Compound, System, Method, Nearest molecule-to-surface Ru-Ru distance [Å]
Ru(0001) (clean surface), "tricarbonyl(2,3-dimethylbutadiene)ruthenium adsorbed, supercell area of 1.01 nm²", r2SCAN+rVV10, 2.76